DFT results

Task: estimate the r²SCAN+rVV10 result for a Si atom (in C3H9Si; bonded to 3 C, and to O of the surface) of reacted SiMe3Cl (split into C3H9Si (on O) and Cl (on Y)) on hydroxyl-terminated bixbyite Y$_2$O$_3$(111) with 3.1 bridging OH groups per square nanometer (surface coverage 0.52 nm⁻²) (remark: other products may be lower).
Answer: shortest Si–C bond 1.87 Å, length of the longest silicon–carbon bond 1.88 Å, Si–O(surf) bond length 1.64 Å and vertical distance above the highest heavy atom of the adsorbate-free surface 1.8 Å